Calculations on Mo3Si/Ga2AsP(110) with r2SCAN with HSE06 band edges (remark: this method failed a lab check: a barrier's change between two contacts on one III–V crystal; this method failed a lab check: a barrier's change between two nitrides or other such compounds on Si or Ge) yield an electron barrier of 0.840 eV and a hole barrier of 0.967 eV.
With r²SCAN, we obtain for HfC/GaSb(110) an interface energy of 0.641 J/m².